{"formula": "copper(111)/baddeleyite-type hafnium oxide (111) interface", "xc": "r²SCAN+rVV10 with HSE06 band edges", "φBn [eV]": 1.81}